First-principles data

a learned potential, in random cells that it relaxed and DFT didn't gives BeCdAs4 in F222 (pair: Be Cd) a MLIP ordering energy (MLIP-relaxed cells, no DFT relaxation) of 39 meV atom⁻¹.

r²SCAN+rVV10 gives Ta₄GeC₃ in #194 a mean atomic volume of 12.5 Å^3/atom.

HSE06, on the structure from r²SCAN+rVV10 gives HfNbONS₂ in #4 a high-frequency dielectric constant (HSE06) of 8.65.

r²SCAN gives Cs₂LiRh₂ZnAs₂Se₂ in #115 a shear modulus of 27 GPa and an E of 66 GPa.

r²SCAN predicts that beryllium orthosilicate in #82 (temperature: 300) has a κL along c at room temperature (r2SCAN-BTE) of 78.00 W/(m·K).

r²SCAN gives NbSiO₄ in #141 (temperature: 300) a r2SCAN BTE 4ph share of heat-carrying phonon scattering at room temperature of 5.7 % and a phonon mean free path at 50% cumulative lattice thermal conductivity at room temperature (BTE, r2SCAN) of 56.1 nm.

r²SCAN predicts that V₅MoN₆ in #189 has an electrical resistivity due to phonon scattering at room temperature in the direction of highest conductivity, calculated with r²SCAN of 10.97 μΩ cm, a resistivity ratio of the least conductive to the most conductive direction at the r2SCAN level of 1.06, a phonon-limited electrical resistivity at 77 K from the Ziman formula of 0.32 μΩ cm, a phonon-limited (1/ρ)(dρ/dT) at room temperature from r2SCAN of 0.508 % per K, a Drude momentum relaxation time at room temperature calculated with r²SCAN of 59.5 fs and a Drude plasma frequency calculated with r2SCAN of 2.71 eV.

r²SCAN gives Na₂NiBeGa₄As₃ in #194 a formation energy of -0.44 eV atom⁻¹.

HSE06 gives magnesium diiodide in #72 a theoretical band-gap energy of 4.99 eV.

Boltzmann equation in r²SCAN+U gives Mg₄VO₅ in #87 (remark: without scattering by spins) a maximum-to-minimum directional phonon thermal conductivity ratio at room temperature from r²SCAN+U of 1, a smallest principal value of the r2SCAN+U lattice thermal conductivity tensor at room temperature of 33.13 W/(m·K) and a directionally averaged κL at room temperature (BTE, r2SCAN+U) of 33.58 W/(m·K).

r²SCAN predicts that TiRe₂Al(210) in #225 has a workfunction of 4.05 eV.

DD-r²SCANH with spin-orbit coupling gives Rb₃K₃BaHfNb₆O₂₁ in #1 an energy by which the lowest direct gap exceeds the band gap with the DD-r2SCANH functional of 0.16 eV.

r²SCAN+rVV10 predicts that InSbTe₄ in #12 has a formation energy of -0.14 eV atom⁻¹.

r²SCAN+rVV10 predicts that Sb₂O₂BrF in #2 has a mean atomic volume of 20.1 Å^3/atom.

r²SCANh, of the electrons alone, at long wavelengths gives LiTiOF₃ in #7 a birefringence of 0.308 and a real part of the refractive index of 1.727.

rev-vdW-DF2 predicts that CsBi(CO3)2 in P21 has a mean atomic volume of 15.9 Å^3/atom.